{"formula": "Ga4BP5(11-20)", "sg": "#160", "case": "5.6-Å-thick slab", "xc": "HISS", "ionization energy [eV]": 5.5}
{"formula": "Sc4InAlN6 (scandium indium aluminum nitride)", "sg": "#25", "case": "neutral N monovacancy (site 2 of 6), 48-atom supercell", "xc": "hybrid DFT (HSE06)", "computed widest gap near the Fermi level [eV]": 0.930, "computed gap between filled and empty levels [eV]": 0.000}
{"formula": "Ti2TaNbC4 (titanium tantalum niobium carbide)", "sg": "#99", "case": "(110) face, 11.0-Å-thick slab", "xc": "r²SCAN+SOC", "remark": "doubtful: it includes the strain energy of another functional's geometry", "surface energy [J/m2]": 1.7}
{"formula": "Al3Sc2SiGe", "sg": "#8", "xc": "hybrid DFT (HSE06)", "formation energy [eV/atom]": -0.5}
{"formula": "ReTe2", "case": "(001) film, about 13 Å thick, with Se for the outermost Te", "xc": "r²SCAN+rVV10", "work function [eV]": 5.0}
{"formula": "SnSbAs2", "sg": "#160", "case": "Pb-for-Sb substitution, sublattice concentration 1/7", "xc": "rVV10", "substitution energy [eV]": 0.0}
{"formula": "Pb2CdSnTe4 (lead cadmium tin telluride)", "sg": "#160", "case": "(11-20) face, 4.5-Å-thick slab", "xc": "DFT (PBEsol)", "surface energy [J/m2]": 0.2}
{"formula": "Rb4HfTe4 (rubidium hafnium telluride)", "sg": "#121", "case": "(110) face, 10.5-Å-thick slab", "xc": "N12", "ionization energy [eV]": 3.8}
{"formula": "GaIn3Te2Se2", "sg": "#6", "xc": "r²SCAN+D3(BJ)", "lattice constant a [Å]": 7.109, "lattice constant b [Å]": 4.093, "lattice constant c [Å]": 8.947}
{"formula": "L12-ordered PtFe3(311)", "case": "5.5-Å-thick slab", "xc": "DFT (PBEsol)", "surface energy [J/m2]": 2.6}
{"formula": "intermetallic FeMn2Pd2Ni3", "sg": "#10", "xc": "DFT (r2SCAN)", "remark": "not the ground state", "longitudinal speed of sound in a polycrystal [km/s]": 5.128, "transverse speed of sound in a polycrystal [km/s]": 2.531, "elastic Debye temperature [K]": 360.0}
{"formula": "intermetallic Ba2SrCa", "sg": "#99", "case": "Mg-for-Ba substitution (next to 8 Ba, 4 Ca and 2 Sr), sublattice concentration 1/16", "xc": "BLYP", "density of states within about 0.4 eV of the Fermi level [states/eV per atom]": 1.228}
{"formula": "L12 Pt3Ti", "case": "Be-for-Pt substitution, sublattice concentration 1/24", "xc": "DFT (r2SCAN)", "substitution energy [eV]": 1.1}
{"formula": "intermetallic FeRu3Zn12", "sg": "#38", "xc": "HSE12s", "net magnetic moment [μB/atom]": 0.3}
{"formula": "CaZnGe", "sg": "P-6m2", "case": "(11-20) surface, 4.2 Å film", "xc": "DFT (PBEsol)", "surface energy [J/m2]": 1.0}
{"formula": "YBi3Mo4N12 (yttrium bismuth molybdenum nitride)", "sg": "#5", "xc": "DFT (r2SCAN)", "mean electron effective mass [m_e]": 1.22}
{"formula": "IrSn4", "sg": "P4/nbm", "xc": "rev-vdW-DF2", "density of states within about 0.4 eV of the Fermi level [states/eV per atom]": 0.369}
{"formula": "CsVCl6 (cesium vanadium chloride)", "sg": "#12", "case": "(010) face, 10.3-Å-thick slab", "xc": "WC", "electron affinity [eV]": 6.1}
{"formula": "Mg2CdZnTe4", "sg": "R3m", "case": "(11-20) surface, 4.5 Å film", "xc": "MACE-MPA-0 (machine-learned potential)", "surface energy [J/m2]": 0.2}
{"formula": "MgZn2WO6 (magnesium zinc tungsten oxide)", "sg": "#146", "case": "neutral Zn monovacancy (3-fold site), 40-atom supercell", "xc": "DFT (r2SCAN)", "net spin moment of the cell [μB]": 2, "largest spin moment on one atom [μB]": 0.324}
{"formula": "In6NP4As", "sg": "#156", "case": "Sn-for-In substitution (site 2 of 6), sublattice concentration 1/18", "xc": "hybrid DFT (HSE06)", "computed gap between filled and empty levels [eV]": 0.000}
{"formula": "CrBa2O3F(100)", "sg": "#129", "case": "5.9-Å-thick slab", "xc": "DFT (r2SCAN)", "electron affinity [eV]": 1.3}
{"formula": "In3Al2N4As", "sg": "R3m", "case": "(11-20) surface, 5.3 Å film", "xc": "HSEsol", "computed band gap [eV]": 1.0}
{"formula": "NiCr2CN", "sg": "#36", "xc": "DFT (PBEsol)", "volume [Å³/atom]": 9}